DFT results

crystal, space group, system, functional, remark, result, observed
Au2In3Sn, R-3m, "ordered, space group R-3m, 25% unlike pairs", PET-OMAD-S (machine-learned potential), -, mean atomic volume 23.6 Å3/atom, -
PbSnAs2, R3m, -1.6% equibiaxial strain in (0001), PBE+D3(BJ), -, mean atomic volume 32.9 Å3/atom, -
BaVO2S, Pmm2, spins antiparallel between neighbouring (001) planes, r2SCAN+rVV10, -, total magnetic moment per atom 0.00 μ_B/atom, -
Ba2PbP2, Cmc21, -, PBE0@PBE, -, calculated E_gap 1.21 eV, -
Fe4PtNi3, P4/mmm, -, EAM (force field), -, lowest q = 0 optical phonon frequency ν_opt (minus sign if imaginary) 107.0 cm-1, -
Sn2SiGeSe8, -, "sheet, +4.8% equibiaxial in-plane strain", PET-OMat-S (machine-learned potential), -, E_strained − E_unstrained 41.77 meV per atom; average in-plane stress (tensile positive) 3.112 N/m, -
GeZrN2, R-3m, -, PBE, -, lowest q = 0 optical phonon frequency ν_opt (minus sign if imaginary) -162.1 cm-1, -
ReSeTe, -, sheet, r2SCAN, doubtful, work function 3.66 eV, -
beta-silicon nitride, P63/m, "(10-10) biaxial strain, ε_∥ = +2%, ε_⊥ = 0", GFN1-xTB (tight binding), -, electron band mass 1.33 m₀, "Si3N4 (amorphous): electron mass 0.5 m_e (film, approximate value)"
Y2TaNbO8, C2, -, PW91, -, electron band mass 2.96 m₀, -
ordered Sc0.5Ga0.5N, P4/mmm, -0.5% equibiaxial strain in (100), PET-OMAD-S (machine-learned potential), -, E_strained − E_unstrained 0.886 meV per atom; average in-plane stress (tensile positive) -2.628 GPa, -
HfTi3Si2Ge2, Pmmm, -, PBE, -, mean atomic volume 16.2 Å3/atom, -
dhcp palladium, -, -, PBEsol, -, bulk modulus B 204 GPa, Pd (Fm-3m): bulk modulus 180.8 GPa (300 K)
NiAgPt2, R-3m, in the NiAgCu2 lattice, WC, doubtful, D(E) averaged from about 0.2 eV below to about 0.2 eV above E_F 1.013 states/eV per atom, -
cubic BAs, F-43m, +3.38% shear strain between [110] and [001], PBEsol, -, direction-averaged hole mass m_h (harmonic mean) 0.243 m₀; E_strained − E_unstrained 7.231 meV per atom; shear stress τ 5.027 GPa, -
NaBi2, Fd-3m, -, LDA, -, formation enthalpy -0.13 eV atom⁻¹, -